DFT results

Task: estimate the HSE06 result for a Re_V center in α-V2O5 (space group Pmmn) (1 in 8).
Answer: calculated E_LUMO − E_HOMO 1.587 eV, net magnetic moment of the simulation cell (spin only) 2 Bohr magnetons and largest local spin magnetic moment μ_spin 0.746 Bohr magnetons

Q: What does r²SCAN give for a Sb_Ge center (site 8 of 11) in ordered Sn0.1875Ge0.6875Si0.125 (space group P3m1) (1 in 33)?
A: The calculated E_LUMO − E_HOMO is 0.000 eV.

Task: estimate the DD-r2SCANH result for a neutral F interstitial in CaF2 (space group Pnma) (48-atom cell).
Answer: calculated E_LUMO − E_HOMO 7.788 eV, net magnetic moment of the simulation cell (spin only) 1 Bohr magnetons and largest local spin magnetic moment μ_spin 0.542 Bohr magnetons

Q: What does r2SCAN+D3(BJ) give for a Bi_Sb center (site 2 of 2) in CaSb (space group P-62m) (1 in 18)?
A: The calculated E_LUMO − E_HOMO is 0.000 eV.

Task: estimate the HSE06 result for a neutral N_P center (site 3 of 3) in Ga4Al2N3P3 (space group R3) (24-atom cell).
Answer: calculated E_LUMO − E_HOMO 0.000 eV

Q: What does PBEsol+D3(BJ) give for a neutral As_B center (site 2 of 4) in Ga2B4As3Sb3 (space group P3m1) (36-atom cell)?
A: The calculated E_LUMO − E_HOMO is 0.000 eV.

Task: estimate the LDA result for a neutral P_Al center (site 2 of 3) in Ga3Al3PAs5 (space group P1) (24-atom cell).
Answer: calculated E_LUMO − E_HOMO 0.000 eV

Task: estimate the PBEsol result for Rh substituting for Mg in Mg2C (space group Fm-3m) (6.25% Rh).
Answer: calculated E_LUMO − E_HOMO 0.000 eV

Q: What does HSE06 give for RbH4VO2F4 (space group C2/c)?
A: The calculated E_LUMO − E_HOMO is 3.735 eV and the largest local spin magnetic moment μ_spin is 1.637 Bohr magnetons.

Task: estimate the PBEsol result for Y substituting for Ca in antiperovskite Ca3SnO (space group Pm-3m) (1 in 21).
Answer: calculated E_LUMO − E_HOMO 0.000 eV

Q: What does HSE06 give for P substituting for O (site 2 of 3) in Pb3Hf2SnO9 (space group P3m1) (1 in 18)?
A: The calculated E_LUMO − E_HOMO is 0.000 eV.

Q: What does HISS give for a Co_Te center in alpha-TeO2 (space group P41212) (1 in 8)?
A: The calculated E_LUMO − E_HOMO is 1.708 eV, the net magnetic moment of the simulation cell (spin only) is 3 Bohr magnetons and the largest local spin magnetic moment μ_spin is 2.272 Bohr magnetons.

Q: What does PBEsol give for a Zn_In center in zinc-blende InSb (space group F-43m) (1 in 16)?
A: The calculated E_LUMO − E_HOMO is 0.000 eV.

Task: estimate the HSE06 result for Al substituting for Pb (site 2 of 2) in Pb2SeTe (space group C2/m) (1 in 18).
Answer: calculated E_LUMO − E_HOMO 0.000 eV

Task: estimate the HISS result for a Ti_Nb center in Cu3Nb2O8 (space group P-1) (1 in 4) (remark: not the ground state).
Answer: calculated E_LUMO − E_HOMO 2.088 eV, net magnetic moment of the simulation cell (spin only) 5 Bohr magnetons and largest local spin magnetic moment μ_spin 0.796 Bohr magnetons

Q: What does TM give for a Co_Nb center in cubic double perovskite Sr2AlNbO6 (1 in 4)?
A: The calculated E_LUMO − E_HOMO is 0.000 eV.

Task: estimate the BEEF-vdW result for a Sb_Se center (next to 3 Hf) in Hf2ZrS4Se2 (space group P3m1) (1 in 8).
Answer: calculated E_LUMO − E_HOMO 0.000 eV

Task: estimate the PBEsol result for a Ti_Sc center in ScAg2CoF7 (space group Imma) (1 in 4) (remark: not the ground state; doubtful: the moment doesn't fit the electron count, so bands are partly filled on this k-mesh).
Answer: calculated E_LUMO − E_HOMO 0.000 eV

Task: estimate the r²SCAN result for Se substituting for As (next to 4 Ga) in InGaAsSb (space group P-4m2) (1 in 8).
Answer: calculated E_LUMO − E_HOMO 0.000 eV

Task: estimate the HSE06 result for a neutral Va_Sb center (site 8 of 8) in ordered In0.625Al0.375Sb (space group Pm) (32-atom cell).
Answer: calculated E_LUMO − E_HOMO 0.000 eV

Task: estimate the mBEEF result for a neutral In_As center (site 3 of 6) in In6GaNAs6 (space group Cm) (42-atom cell).
Answer: calculated E_LUMO − E_HOMO 0.000 eV

Task: estimate the PBEsol result for a neutral Si-on-Ge antisite (site 2 of 4) in SnGe6Si (space group Amm2) (32-atom cell).
Answer: calculated E_LUMO − E_HOMO 0.000 eV

Q: What does LDA give for ordered Ba0.5Ca0.5AuAs (space group P-3m1)?
A: The calculated E_LUMO − E_HOMO is 0.000 eV.

Q: What does HSE06 give for a neutral La_Cu center in LaCu4In (space group F-43m) (24-atom cell)?
A: The calculated E_LUMO − E_HOMO is 0.000 eV.